Computed values

[MS-PBEl] TiAuAl in P63/mmc, +0.75% biaxial strain in the (10-10) plane: average DOS within approximately ±0.2 eV of the Fermi level = 0.866 states/eV per atom, strain energy per atom = 1.289 meV atom⁻¹, mean in-plane normal stress in the tension-positive convention = 1.767 GPa
[DFT (LDA)] CaIr2In2 in P21/m: average DOS within approximately ±0.2 eV of the Fermi level = 0.473 states/eV per atom
[optPBE-vdW] UCuGe in P-6m2: average DOS within approximately ±0.2 eV of the Fermi level = 2.284 states/eV per atom, mean Fermi speed = 0.770 10⁵ m/s, spin polarization near the Fermi level = 81.65 %, maximum local spin moment = 2.394 μB
[MS1] Ba2Cu2MnO2Se2 in I4/mmm: average DOS within approximately ±0.2 eV of the Fermi level = 0.246 states/eV per atom, spin polarization near the Fermi level = -78.22 %, maximum local spin moment = 4.028 μB
[DFT-r2SCAN] CoNi2 in C2/m, -3% uniaxial strain along [010], other dimensions held: average DOS within approximately ±0.2 eV of the Fermi level = 0.824 states/eV per atom, spin polarization near the Fermi level = -68.47 %, maximum local spin moment = 1.874 μB
[DFT-PBEsol] NbCo3NiAg in R3m, at 2 GPa: average DOS within approximately ±0.2 eV of the Fermi level = 1.065 states/eV per atom, spin polarization near the Fermi level = -43.36 %, maximum local spin moment = 0.847 μB
[TASK] VCo6Ge in P4/mmm (remark: doubtful): average DOS within approximately ±0.2 eV of the Fermi level = 1.087 states/eV per atom, spin polarization near the Fermi level = -64.45 %, maximum local spin moment = 1.790 μB
[DFT-r2SCAN] Ti2Co3Al in P4/mmm, -1.5% biaxial strain in the (001) plane: average DOS within approximately ±0.2 eV of the Fermi level = 0.379 states/eV per atom, spin polarization near the Fermi level = 71.51 %, maximum local spin moment = 1.258 μB
[r²SCAN+rVV10] HfNbPtS6 in P3m1: average DOS within approximately ±0.2 eV of the Fermi level = 0.261 states/eV per atom
[DFT-PBEsol] W3Cu2Al4 in C2/m, on the lattice of Ti3Cu2Al4: average DOS within approximately ±0.2 eV of the Fermi level = 0.733 states/eV per atom
[HSEsol] HfPd7 in Fm-3m, at 6 GPa: average DOS within approximately ±0.2 eV of the Fermi level = 0.367 states/eV per atom
[DFT (LDA)] MgPd3 in Pmmn: average DOS within approximately ±0.2 eV of the Fermi level = 0.786 states/eV per atom
[MS1] MoPb2S4Se2 in P-3m1 (remark: doubtful): average DOS within approximately ±0.2 eV of the Fermi level = 0.487 states/eV per atom
[DFT-PBEsol] orthorhombic SrCuO2, -1% uniaxial strain along [010]: average DOS within approximately ±0.2 eV of the Fermi level = 0.734 states/eV per atom, spin polarization near the Fermi level = -0.20 %, maximum local spin moment = 0.041 μB
[DFT (LDA)] Ti4SiC2N3 in R3m: average DOS within approximately ±0.2 eV of the Fermi level = 0.378 states/eV per atom
[WC] AgSc2CSn in P4/mmm: average DOS within approximately ±0.2 eV of the Fermi level = 0.403 states/eV per atom
[DFT-PBEsol] CoNiCu in I4mm: average DOS within approximately ±0.2 eV of the Fermi level = 0.916 states/eV per atom, mean Fermi speed = 3.118 10⁵ m/s, spin polarization near the Fermi level = -62.98 %, maximum local spin moment = 1.614 μB, structural energy difference relative to the P4/nmm form = 53.50 meV atom⁻¹
[DFT-HSE06] W2Ta3Ni in P4/mmm: average DOS within approximately ±0.2 eV of the Fermi level = 0.693 states/eV per atom
[DFT-r2SCAN] Ti2CuAl in P21/m, +1.2% uniaxial strain along [100]: average DOS within approximately ±0.2 eV of the Fermi level = 0.699 states/eV per atom, strain energy per atom = 0.894 meV atom⁻¹, longitudinal stress in uniaxial tension (+) or compression (−) = 1.463 GPa
[WC] Zr2Ta3Cr in R-3m, +1.2% uniaxial strain along [1-100]: average DOS within approximately ±0.2 eV of the Fermi level = 1.515 states/eV per atom
[DFT-PBEsol] ZrPd2RuSi4 in Pm: average DOS within approximately ±0.2 eV of the Fermi level = 0.445 states/eV per atom
[sX-LDA] RuPd2NiSi4 in Pm: average DOS within approximately ±0.2 eV of the Fermi level = 0.153 states/eV per atom
[DFT-PBEsol] Ti2Bi in I4/mmm, at 4 GPa: average DOS within approximately ±0.2 eV of the Fermi level = 1.165 states/eV per atom
[DFT-r2SCAN] WPd4 in I4/m (remark: doubtful: the average over energy may be far from the value at the Fermi level itself, and can even change the other way): average DOS within approximately ±0.2 eV of the Fermi level = 0.704 states/eV per atom